A Pt<sub>Si</sub> center in low quartz (silicon(IV) oxide) was studied in hybrid DFT (HSE06), where its emission width at 300 K (electron capture at charge 0) equals 0.77 eV. Within r2SCAN with HSE06 band edges, a H<sub>i</sub> center in ZrF<sub>4</sub> (zirconium(IV) fluoride) in P2<sub>1</sub>/c, monoclinic is found to have an emission width at 300 K (hole capture at charge 0) of 0.80 eV. Within r2SCAN with HSE06 band edges, a Nb<sub>U</sub> center in Li4 O5 U1 in I4/m, tetragonal is found to have an emission width at 300 K (electron capture at charge 0) of 0.72 eV. Within r2SCAN with HSE06 band edges, a Pr<sub>Ba</sub> center in B1 Ba2 Br1 O3 in P-3m1, trigonal (2d position, fractional coordinates 1/3, 2/3, 0.07) (remark: further charges may be stable) is found to have an emission width at 300 K (hole capture at charge 0) of 0.67 eV.